Computed values

compound & space group & system & experiment & method & remark & EA [eV] \\
\hline
BaScIrO6 & P312 & (11-20) surface, 5.3 Å film & - & r2SCAN+rVV10 & - & 5.15 \\
Ga2BN3 & Imm2 & (100) surface, 8.8 Å film & - & r2SCAN+rVV10 & - & 3.35 \\
BaVSn$_{2}$F$_{8}$ & P$\bar{1}$ & (010) slab, 11.0 Å thick & - & r2SCAN meta-GGA & - & 2.24 \\
CsSnSe$_{3}$ & P$\bar{1}$ & (100) slab, 5.9 Å thick & - & DFT (PBEsol) & - & 3.42 \\
Mg$_{3}$BN$_{3}$ (magnesium boron nitride) & P4/mmm & (110) slab, 4.4 Å thick & - & HSE06 hybrid DFT & - & 2.77 \\
YLuO$_{3}$ & R3c & (11$\bar{2}$0) slab, 5.7 Å thick & - & HSE06 hybrid DFT & - & 1.67 \\
Ga$_{2}$SeTe$_{2}$ & Cc & (010) slab, 14.0 Å thick & - & DFT (PBEsol) & - & 4.32 \\
PdTeO$_{3}$ & P2$_{1}$/m & atomically thin sheet, layer count 1 & - & r2SCAN+rVV10 & - & 3.46 \\
BeGeAs$_{2}$ & I$\bar{4}$2d & (110) slab, 11.4 Å thick & - & HSE06 hybrid DFT & - & 4.55 \\
SrCaAg2As2 & P-3m1 & (11-20) surface, 8.9 Å film & - & HISS & - & 3.10 \\
BeCN$_{2}$ & I$\bar{4}$2d & (110) slab, 8.1 Å thick & - & HSE06 hybrid DFT & - & 1.43 \\
BaGaSnH & P3m1 & (11$\bar{2}$0) slab, 11.3 Å thick & - & r2SCAN+SOC & - & 3.27 \\
FrLuS2 & R-3m & (11-20) surface, 4.0 Å film & - & r2SCAN+SOC & - & 1.85 \\
GeP (germanium phosphide) & R3m & atomically thin sheet, thickness of 2 layers & - & BEEF-vdW & doubtful & 4.71 \\
CaZnP & C2/m & (001) surface, 12.5 Å film & - & r2SCAN meta-GGA & - & 1.92 \\
Mg$_{2}$Cd$_{2}$S$_{3}$Se & Cm & (010) slab, 6.2 Å thick & - & r2SCAN+D3(BJ)-ATM & - & 3.36 \\
NaTaOCl$_{4}$ & C2/m & atomically thin sheet, thickness of 2 layers & - & rev-vdW-DF2 & doubtful: the cells may differ in a second way, such as a distortion that only some of them made, so their differences needn't come from the stated change & 5.02 \\
KLi$_{2}$AcBi$_{2}$ & P$\bar{3}$m1 & (11$\bar{2}$0) slab, 7.3 Å thick & - & HSEsol & - & 2.86 \\
SnGe$_{3}$ & Imm2 & (010) slab, 6.8 Å film with H-terminated surfaces & - & r2SCAN meta-GGA & - & 4.25 \\
Cd$_{2}$ZnSe$_{3}$ & P3m1 & (11$\bar{2}$0) slab, 10.5 Å thick & - & TASK & - & 3.35 \\
YHBrI & R3m & sheet, 1 layer & - & r2SCAN+D3(BJ) & doubtful & 2.73 \\
CdSnZn$_{2}$Te$_{4}$ & I$\bar{4}$ & (100) slab, 16.3 Å thick & - & HISS+SOC & - & 4.19 \\
AlCl3 & - & tin substituting for aluminum (Sn_Al) in a sheet, 1 of 8 replaced & - & mBEEF & - & 5.69 \\
ZnSe (zinc selenide) & R3m & (11$\bar{2}$0) slab, 8.0 Å thick & ZnSe (F-43m): electron affinity 4.1 eV & DFT (PBEsol) & - & 3.71 \\
chalcopyrite CuBSe$_{2}$ & - & (110) slab, 3.7 Å thick & - & DFT-LDA & - & 4.02 \\
Ca$_{2}$Ti$_{3}$O$_{8}$ & C2/m & (110) slab, 15.7 Å thick & - & r2SCAN meta-GGA & - & 3.12 \\
Bi2Sb4S4Te5 & Cm & sheet, 1 layer & - & PBEsol+D3 & - & 4.53 \\
Mg$_{2}$CdZnO$_{4}$ & I$\bar{4}$2m & (100) slab, 7.1 Å thick & - & vdW-DF2 & - & 6.46 \\
AgAs$_{2}$ & P2$_{1}$/c & (001) slab, 15.4 Å thick & - & mTASK & - & 4.45 \\
InAlCl$_{6}$ & C2 & atomically thin sheet, thickness of 3 layers & - & HISS & - & 3.45 \\
CsLiHgF$_{6}$ & P312 & (11$\bar{2}$0) slab, 5.5 Å thick & - & DFT (PBEsol) & doubtful: the cells may differ in a second way, such as a distortion that only some of them made, so their differences needn't come from the stated change & 6.99 \\
ZrTiS$_{4}$ & - & Hf substituting for Zr in a sheet, 1 out of 6 & - & TASK & - & 5.52 \\